Calculated properties

Compound, Space group, Theory, Result, experimental value
caesium uranate, No. 139, r2SCAN+rVV10, density 6.65 g/cm³; energy above competing phases -118 meV/atom; cohesive energy 5.59 eV/atom, "density 6.59 g/cm³ (ceramic, 298 K, theoretical density from X-ray lattice parameters, spark plasma sintered sample, powder XRD)"
lithium thallium cadmium oxide LiTlCdO3, No. 44, HSE06, calculated least direct gap 1.60 eV, -
BiCdAsBr2, No. 156, "r2SCAN, averaged at 300 K", mean hole mass 0.68 mₑ, -
radium bismuth niobium oxide Ra2BiNbO6, No. 87, r2SCAN, density 8.65 g/cm³; energy above competing phases 0 meV/atom; cohesive energy 5.51 eV/atom, -
Heusler Au2ZrIn, No. 225, PBEsol with the coupling to phonons, Sommerfeld coefficient γ 4.47 mJ/(mol K²), -
nickel(III) fluoride, No. 148, r2SCAN, net moment 0.25 μB per atom, -
sodium lithium niobium oxide NaLiNb2O6, No. 146, r2SCAN, electronic permittivity by r2SCAN 4.82, -
rubidium palladium sulfide Rb2Pd3S4, No. 69, r2SCAN+rVV10 with independent particles and HSE06's gap, electronic permittivity by independent particles 6.44; spread of the onset of absorption between polarisations 0.47 eV; limiting solar efficiency of a film 500 nm thick 15.1 %; absorption coefficient at 589 nm 0.00 per μm, -
Ag2ZnSiO4, No. 7, r2SCAN, net moment 0.00 μB per atom, -
titanium tin carbide Ti3Sn2C2, No. 164, r2SCAN, density 6.39 g/cm³; cohesive energy 5.82 eV/atom; states at Fermi level 0.199 per eV per atom, -
RbGaSn2O6, C2/m, r2SCAN+rVV10, net moment 0.00 μB per atom, -
chromium nickel hydride Cr3NiH4, No. 123, r2SCAN, energy of formation 0.03 eV per atom, -